Compound; Space group; System; Functional; Remark; WF [eV]
LaIrIn4(001) slab; #51; 14.9 Å thick; PBEsol; -; 3.40
NiSeS(001) slab; #198; 14.2 Å thick; r²SCAN+rVV10; -; 5.02
Zr4CN3; P-3m1; (11-20) surface, 8.0 Å film; HISS; -; 3.66
LaNi2BiSb; P4/nmm; (100) surface, 4.5 Å film; PBEsol; -; 3.99
BaMgAgGa(11-20) slab; #160; 7.0 Å thick; r2SCAN; -; 3.47
Ti4Ir2Co(10-11) slab; #166; 10.9 Å thick; HISS; doubtful; 3.38
RhPtCu4(110) slab; #123; 3.8 Å thick; r2SCAN; -; 5.09
Mg3RhPt2(10-10) slab; #164; 11.4 Å thick; HSE06; -; 4.01
LuIrSn(10-10) slab; #189; 12.9 Å thick; HSE06; -; 3.84
TaSnSe2(11-20) slab; #187; 5.1 Å thick; PBEsol; -; 4.64
Ba2LaAu(110) slab; #99; 13.8 Å thick; PBEsol; -; 2.42
Cu3In; I4/mmm; (100) surface, 3.8 Å film; PBEsol; -; 4.28
Mg2Ag2In(100) slab; #127; 7.5 Å thick; mBEEF; -; 3.93
TiMo(010) slab; #59; 14.1 Å thick; HSEsol; -; 3.42
Hf4CuZn3; P4/mmm; (110) surface, 9.1 Å film; PBEsol; -; 4.27
LaAuZn2(001) slab; #63; 10.1 Å thick; r2SCAN; -; 3.93
La5Se4S; I4/mmm; (110) surface, 12.0 Å film; r2SCAN; -; 2.29
HfTaN(100) slab; #129; 6.5 Å thick; r2SCAN; -; 3.36
SrAuZnSi2(100) slab; #119; 4.3 Å thick; HSE06; -; 3.55
LaRh2Si2N(100) slab; #139; 6.0 Å thick; SOGGA; -; 3.88
Ti2Cu3Al(010) slab; #65; 12.7 Å thick; AM05; -; 3.29
NiAuSnSb; -; (11-20) film, about 10 Å thick (on the ordered crystal's own axes); r2SCAN; -; 4.63
Zr3Ru2Si4(010) slab; #12; 8.0 Å thick; mBEEF; -; 4.36
Ca4Zn3Sn(10-10) slab; #166; 4.5 Å thick; PBEsol; -; 2.80